## isolated CH4 molecule on an unsupported h-BN monolayer containing a 13-atom pore (three rings around one B) with one H on each of the 9 rim atoms
r2SCAN+rVV10 results
remark: r2SCAN+rVV10 missed its lab check on the few such cases measured
adsorption energy (in its physisorption well on the way out, negative if bound): -0.210 eV
adsorption energy (in its physisorption well on the way in, negative if bound): -0.204 eV
barrier to pass through the sheet from its deepest physisorption well: 0.046 eV

## atomic carbon on Ru(10-11), C at its most stable site, 1.5 atoms/nm²
BEEF-vdW on rescaled rev-vdW-DF2 geometries results
remark: the same calculation in rev-vdW-DF2 missed its lab check on pure metals
adsorption energy (C taken from gaseous CH4 minus 2 H2, negative if exothermic): 0.70 eV